Calculations on ZnGeO3 (space group Pmma) with rVV10 yield a lowest optical phonon frequency at Γ (imaginary shown as negative) of -33.10 1/cm.
With DFT (PBEsol), we obtain for ordered Mg0.2Cd0.8Te (space group R3m) (+2.25% uniaxial strain parallel to [1-100]) a lowest optical phonon frequency at Γ (imaginary shown as negative) of 20.16 1/cm.
Calculations on Mo3Sn (space group P4/mmm) with AM05 yield a lowest optical phonon frequency at Γ (imaginary shown as negative) of -64.52 1/cm.
Calculations on ZrScRh10 (space group C2/m) (-1.5% uniaxial strain parallel to [100]) with PET-OMAD-S (machine-learned potential) yield a lowest optical phonon frequency at Γ (imaginary shown as negative) of 93.48 1/cm.
Calculations on RhCu2Ga (space group P4/mmm) (+3% uniaxial strain parallel to [110]) with DFT (r2SCAN) yield a lowest optical phonon frequency at Γ (imaginary shown as negative) of 142.4 1/cm.
With DFT (r2SCAN), we obtain for Zr2Te3SeCl4 (space group Cm) (under +3% shear between [100] and [010]) a lowest optical phonon frequency at Γ (imaginary shown as negative) of 54.49 1/cm.
Calculations on ScHf2N3 (space group Immm) with PET-MAD-S 1.6 (machine-learned potential) yield a lowest optical phonon frequency at Γ (imaginary shown as negative) of 125.4 1/cm.
Calculations on WTe3Se8 (space group R-3m) (at 3 GPa) with rVV10 yield a lowest optical phonon frequency at Γ (imaginary shown as negative) of 44.00 1/cm.
Calculations on Nb2WCN2 (space group Amm2) (under +3% shear between [010] and [001]) with PET-OMat-S (machine-learned potential) yield a lowest optical phonon frequency at Γ (imaginary shown as negative) of 154.0 1/cm.
With DFT (r2SCAN), we obtain for ZrTiZn (space group I4mm) a lowest optical phonon frequency at Γ (imaginary shown as negative) of 161.5 1/cm.
Calculations on In3Ga4NAs6 (space group Cm) with DFT (r2SCAN) yield a lowest optical phonon frequency at Γ (imaginary shown as negative) of 48.84 1/cm.
With BEEF-vdW, we obtain for NbPtS2Se2 (space group P-3m1) (remark: doubtful: it relaxed to a cell whose proportions differ from the given one's by over 8%) a lowest optical phonon frequency at Γ (imaginary shown as negative) of 12.40 1/cm.
With PET-MAD-S 1.6 (machine-learned potential), we obtain for ZrVAl2 (space group I4/mmm) (on the lattice of TiVAl2) a lowest optical phonon frequency at Γ (imaginary shown as negative) of 116.5 1/cm.
Calculations on MgZn4S3Te2 (space group Imm2) (on the lattice of CdZn4S3Te2) with PET-OMat-S+D3(BJ) (machine-learned potential) yield a lowest optical phonon frequency at Γ (imaginary shown as negative) of 36.96 1/cm.
With hybrid DFT (HSE06), we obtain for LaSc3S4 (space group Pm-3m) (+1.5% (001) biaxial strain, out-of-plane dimension fixed) a lowest optical phonon frequency at Γ (imaginary shown as negative) of 89.26 1/cm.
With SevenNet-0 (machine-learned potential), we obtain for CoFeO3 (space group R3c) a lowest optical phonon frequency at Γ (imaginary shown as negative) of 122.1 1/cm.